## wurtzite AlN, B$_\text{Al}$-B$_\text{Al}$ complex, charge +1, spin 1/2, about C1 symmetry, nucleus: N with 1 B at 1.60 Å and 2 Al at 1.94 to 1.96 Å, with the most spin
r2SCAN on HSE06 geometries results
¹⁴N nuclear quadrupole coupling constant: 4.78 MHz
atomic spin population (Voronoi partitioning): 0.789 electrons

## alpha-GaN, Mg$_\text{Ga}$-F$_\text{i}$ complex, charge -1, spin 1/2, about Cs symmetry, nucleus: N with 4 Ga at 1.94 to 1.96 Å, 2.77 Å from the atom with the most spin
r2SCAN on HSE06 geometries results
¹⁴N nuclear quadrupole coupling constant: 0.19 MHz
atomic spin population (Voronoi partitioning): 0.080 electrons

## BN (space group F-43m), point defect Co$_\text{B}$, charge -1, spin 3/2, about Td symmetry, nucleus: N with 4 B at 1.54 to 1.57 Å, 3.98 Å from the atom with the most spin, mean of 12 alike
r2SCAN on HSE06 geometries results
¹⁴N nuclear quadrupole coupling constant: -0.47 MHz
atomic spin population (Voronoi partitioning): 0.008 electrons